Calculated properties

Compound; Space group; Functional; Fröhlich scattering fraction for holes in the impurity-free crystal at 900 K [%]; AMSET p-type PF_best/PF_worst at 900 K and the optimal doping for the best axis; p-type PF_max (AMSET, best axis, 900 K) [μW/(cm K²)]; Hole conductivity σp from AMSET (10¹⁹ holes/cm³, 900 K) [S/cm]; μh (p = 10¹⁹ cm⁻³, 900 K, AMSET) [cm² V⁻¹ s⁻¹]
BiSc3S6; P2_1/m; AMSET without the carriers' screening of phonons (r2SCAN's bands fitted to HSE06's, with spin-orbit coupling); 99; 18.1; 9.4; 3; 2
AgIn5S8; F-43m; AMSET without the carriers' screening of phonons (r2SCAN's bands fitted to HSE06's, with spin-orbit coupling); 89; 1.0; 9.7; 2; 1
CuSe3Br; Pmna; AMSET without the carriers' screening of phonons (r2SCAN's bands fitted to HSE06's, with spin-orbit coupling); 94; 8.0; 11.3; 5; 3
Hg2GeSiP4; I-4; AMSET without the carriers' screening of phonons (r2SCAN's bands fitted to HSE06's, with spin-orbit coupling); 92; 1.0; 37.7; 40; 25
tetragonal PbTeO3; -; AMSET without the carriers' screening of phonons (r2SCAN's bands fitted to HSE06's, with spin-orbit coupling); 97; 4.4; 3.3; 1; 0.0
LaAgOTe; P4/nmm; AMSET without the carriers' screening of phonons (r2SCAN's bands fitted to HSE06's, with spin-orbit coupling); 98; 28.3; 8.0; 10; 6
Ba3SbBO3; P6_3/mmc; AMSET without the carriers' screening of phonons (r2SCAN's bands fitted to HSE06's, with spin-orbit coupling); 96; 11.1; 7.6; 2; 1
AgZn2AlTe4; I-42m; AMSET without the carriers' screening of phonons (r2SCAN's bands fitted to HSE06's, with spin-orbit coupling); 91; 1.0; 18.0; 30; 19